Calculated properties

[HSE06] molybdenite (MoS2) (P6_3/mmc), iodine substitutional on sulfur: d_min(I–Mo), q = 0 = 2.73 Å, I off-site displacement, q = 0 = 0.41 Å, d_min(I–Mo), q = -1 = 2.82 Å, I off-site displacement, q = -1 = 0.44 Å